Calculations on SiH4 adsorbed on amorphous Ta2O5 with 4.7 OH per nm² (coverage 0.79 per nm², intact) with HSE06-D3//r²SCAN+rVV10 (remark: not checked against measurements; one small patch, and a learned potential made the glass; the surface is metastable, as it has a lower form) yield a binding energy to the surface (negative if bound) of -0.51 eV.